{"formula": "IrCu3H6 (iridium copper hydride)", "sg": "P-31c, #163", "xc": "r2SCAN", "density [g/cm3]": 6.58, "E_compound − E_competing phases [meV/atom]": 46, "crystal binding energy relative to isolated atoms [eV/atom]": 3.24}